Computed values

Within HSE, Nb_Mo in γ-sodium molybdate (1 of 4 replaced) is found to have a theoretical width of the largest electronic gap close to E_F of 4.618 eV, a theoretical energy gap between occupied and unoccupied states of 0.683 eV, a net spin magnetization integrated over the cell of 1 μ_B and a largest on-site spin moment of 0.257 μ_B. Experiment gives undoped Na2MoO4 (Fd-3m) an optical gap of 4.57 eV (absorption edge from [F(R)hv]^2 plot, UV-Vis diffuse reflectance).
Within DD-r2SCANH, Ca_Mg in monoclinic KMgAgSe2 in C2/m (1 of 6 replaced) is found to have a theoretical width of the largest electronic gap close to E_F of 3.521 eV and a theoretical energy gap between occupied and unoccupied states of 3.521 eV.
Neutral V_H in tetragonal K3H2F in I4/mmm (supercell of 30 atoms) was studied in HSE, where its theoretical width of the largest electronic gap close to E_F equals 2.826 eV, its theoretical energy gap between occupied and unoccupied states equals 1.204 eV, its net spin magnetization integrated over the cell equals 1 μ_B and its largest on-site spin moment equals 0.021 μ_B.
Ge_Si in cubic TiIrCoSi in F-43m (1 of 8 replaced) was studied in HSE (remark: not the ground state), where its theoretical width of the largest electronic gap close to E_F equals 1.013 eV, its theoretical energy gap between occupied and unoccupied states equals 1.013 eV, its net spin magnetization integrated over the cell equals 16 μ_B and its largest on-site spin moment equals 1.809 μ_B.
Neutral V_S in orthorhombic ordered CsCuS0.5Se0.5 in Amm2 (supercell of 36 atoms) was studied in GGA-PBEsol, where its theoretical width of the largest electronic gap close to E_F equals 1.284 eV and its theoretical energy gap between occupied and unoccupied states equals 1.284 eV.
trigonal Na3Ba3PBi2 in P31m was studied in HSE, where its theoretical width of the largest electronic gap close to E_F equals 0.898 eV and its theoretical energy gap between occupied and unoccupied states equals 0.898 eV.
S_I (site 1 of 3) in monoclinic CsBe2I5 in C2 (1 of 20 replaced) was studied in HSE, where its theoretical width of the largest electronic gap close to E_F equals 3.826 eV, its theoretical energy gap between occupied and unoccupied states equals 1.253 eV, its net spin magnetization integrated over the cell equals 1 μ_B and its largest on-site spin moment equals 0.448 μ_B.
Neutral Cl_Se in cubic Rb2SeCl6 in Fm-3m (supercell of 36 atoms) was studied in HSE, where its theoretical width of the largest electronic gap close to E_F equals 0.944 eV, its theoretical energy gap between occupied and unoccupied states equals 0.798 eV, its net spin magnetization integrated over the cell equals 1 μ_B and its largest on-site spin moment equals 0.402 μ_B.
orthorhombic La2ZrTiO7 in Imma was studied in HSE, where its theoretical width of the largest electronic gap close to E_F equals 4.713 eV and its theoretical energy gap between occupied and unoccupied states equals 4.713 eV.
Within WC, trigonal SrRhO6At in P312 is found to have a theoretical width of the largest electronic gap close to E_F of 1.140 eV and a theoretical energy gap between occupied and unoccupied states of 0.437 eV.
W_Nb in orthorhombic Cs5Nb2S4Cl9 in Immm (1 of 4 replaced) was studied in GGA-PBEsol, where its theoretical width of the largest electronic gap close to E_F equals 1.382 eV and its theoretical energy gap between occupied and unoccupied states equals 0.196 eV.
Within r²SCAN, neutral Hf_Ge in orthorhombic hafnium germanate in Cmmm (supercell of 24 atoms) is found to have a theoretical width of the largest electronic gap close to E_F of 2.865 eV and a theoretical energy gap between occupied and unoccupied states of 2.865 eV.
Within r²SCAN, Br_Cl in a sheet of TaGaOCl4 (1 of 16 replaced) is found to have a theoretical width of the largest electronic gap close to E_F of 2.181 eV and a theoretical energy gap between occupied and unoccupied states of 2.181 eV.
Neutral V_Mg (site 2 of 3) in monoclinic ordered Mg0.375Cd0.625Te in Pm (supercell of 32 atoms) was studied in HSE (remark: doubtful: a missing or small moment may come from starting with too little spin, or none), where its theoretical width of the largest electronic gap close to E_F equals 1.820 eV and its theoretical energy gap between occupied and unoccupied states equals 0.000 eV.
Neutral V_O (site 3 of 6) in monoclinic ordered Zr0.5Ti0.5Ge2O6 in C2 (supercell of 36 atoms) was studied in r2SCAN0, where its theoretical width of the largest electronic gap close to E_F equals 3.826 eV and its theoretical energy gap between occupied and unoccupied states equals 3.826 eV.
rhombohedral CsMgH3 in R-3m was studied in HSE, where its theoretical width of the largest electronic gap close to E_F equals 3.723 eV and its theoretical energy gap between occupied and unoccupied states equals 3.723 eV.